Task: estimate the vdW-DF-C09 result for the (1 1 0) surface plane of tetragonal MgPd5Ag4 [P4/mmm] (slab thickness = 8.9 Å).
Answer: calculated VBM–CBM gap 0.00 eV

Q: What does HISS give for trigonal SrMg2As2 [P-3m1]?
A: The calculated VBM–CBM gap is 2.24 eV.

Task: estimate the rVV10 result for a nanosheet of monoclinic AsS2 [C2] (3L).
Answer: calculated VBM–CBM gap 1.61 eV

Task: estimate the HSE06 result for the (1 0 1) surface plane of tetragonal FeSn4 [P4/mcc] (slab thickness = 6.4 Å).
Answer: calculated VBM–CBM gap 0.00 eV

Task: estimate the LDA result for the (010) surface of ZnTiN2 [Pna21] (6.5 Å film).
Answer: calculated VBM–CBM gap 1.71 eV

Task: estimate the evGW0@r²SCAN result for orthorhombic MgPb2SnSe4 [Cmmm].
Answer: calculated VBM–CBM gap 0.75 eV

Q: What does r²SCAN+SOC give for the (1 1 0) surface plane of tetragonal Nb5Pd4Au [P4/mmm] (slab thickness = 5.9 Å)?
A: The calculated VBM–CBM gap is 0.00 eV.

Q: What does r²SCAN+rVV10 give for tetragonal SrNiPb3 [I4mm]?
A: The calculated VBM–CBM gap is 0.00 eV.

Q: What does HSE06 give for monoclinic In2B2PAs3 [Cm]?
A: The calculated VBM–CBM gap is 0.45 eV.

Q: What does HSE06 give for monoclinic La7YO12 [Pm]?
A: The calculated VBM–CBM gap is 3.76 eV.

Q: What does mBEEF give for triclinic CdHg2SeO6 [P-1]?
A: The calculated VBM–CBM gap is 1.56 eV.

Q: What does revTPSS give for monoclinic Ru3Co2Al5 [P2/m]?
A: The calculated VBM–CBM gap is 0.00 eV.

Q: What does HSE06 give for tetragonal TaRu5Si4 [P4/mmm]?
A: The calculated VBM–CBM gap is 0.00 eV.

Task: estimate the GW (G0W0 from r²SCAN) result for monoclinic Ca5MgS6 [C2/m].
Answer: calculated VBM–CBM gap 4.36 eV

Q: What does HSE06 give for the (0 1 0) surface plane of orthorhombic Mn5Ga6 [Immm] (slab thickness = 9.2 Å)?
A: The calculated VBM–CBM gap is 0.00 eV.

Task: estimate the rev-vdW-DF2 result for monoclinic Hf2Ta2TeS3Se4 [Cm].
Answer: calculated VBM–CBM gap 0.00 eV

Q: What does PBEsol give for a (100) thin film of Ca2Pd2Bi (slab thickness of about 8 Å, indexed in the ordered cell, Ca atoms nearest the surface replaced with Sr)?
A: The calculated VBM–CBM gap is 0.00 eV.

Q: What does HSE06 give for the (0 1 0) surface plane of monoclinic Ba5SnS6 [C2/m] (slab thickness = 13.3 Å)?
A: The calculated VBM–CBM gap is 2.33 eV.

Q: What does DD-r²SCANH give for orthorhombic SrCaPd2O6 [Amm2]?
A: The calculated VBM–CBM gap is 1.81 eV.

Q: What does PBEsol give for MnFe3Ni2 [P4mm]?
A: The calculated VBM–CBM gap is 0.00 eV.

Q: What does r²SCAN+D4 give for the (11-20) surface plane of rhombohedral LuLaO2 [R-3m] (slab thickness = 6.7 Å)?
A: The calculated VBM–CBM gap is 0.00 eV.

Q: What does HSE06 give for the (101) surface of ScHfAg4 [P4/mmm] (13.0 Å film)?
A: The calculated VBM–CBM gap is 0.00 eV.

Q: What does HSE06 give for the (1 0 0) surface plane of orthorhombic Rb2TiF5 [Immm] (slab thickness = 10.0 Å) (remark: doubtful: the cells may differ in a second way, such as a distortion that only some of them made, so their differences needn't come from the stated change)?
A: The calculated VBM–CBM gap is 2.44 eV.

Task: estimate the HSE12 result for the (0 0 1) surface plane of monoclinic Rb2Te5 [C2/m] (slab thickness = 15.3 Å).
Answer: calculated VBM–CBM gap 1.12 eV

Task: estimate the HSE06 result for monoclinic BiSbIn6S12 [Pm] (remark: doubtful: the step to a band edge, which was taken from another method's bands, may not hold here).
Answer: calculated VBM–CBM gap 2.22 eV

Task: estimate the HSE06 result for the (1 0 0) surface plane of tetragonal RuCoNiAl [I-4m2] (slab thickness = 7.2 Å).
Answer: calculated VBM–CBM gap 0.00 eV

Task: estimate the HSE06 result for a (010) thin film of MgCdS2 (ca. 13 Å thick).
Answer: calculated VBM–CBM gap 2.23 eV

Q: What does HSE06 give for the (11-20) surface plane of trigonal CaSn2Te3 [P-3m1] (slab thickness = 4.5 Å)?
A: The calculated VBM–CBM gap is 2.36 eV.

Q: What does PBEsol+DMFT give for monoclinic Co6PdPtNi [Cm]?
A: The calculated VBM–CBM gap is 0.00 eV.

Q: What does r2SCAN give for the (11-20) surface plane of rhombohedral Sc2PAs [R-3m] (slab thickness = 7.5 Å)?
A: The calculated VBM–CBM gap is 0.00 eV.

Q: What does TM give for the (1 1 0) surface plane of cubic MgAgCuIn [F-43m] (slab thickness = 6.9 Å)?
A: The calculated VBM–CBM gap is 0.00 eV.

Task: estimate the r2SCAN result for hexagonal W3Co2Al3 [P-62m].
Answer: calculated VBM–CBM gap 0.00 eV